DFT results

| formula | space group | method | net moment [μB per atom] |
|---|---|---|---|
| α-silver gallium oxide | - | DFT-HSE06 | 0.0 |
| Na5InS4 | I222 | DFT-r2SCAN | 0.0 |
| KPbTaTcO6 | F-43m | DFT-r2SCAN | 0.0 |
| ordered LuIBr0.5Cl1.5 | C2 | r2SCAN+rVV10 | 0.0 |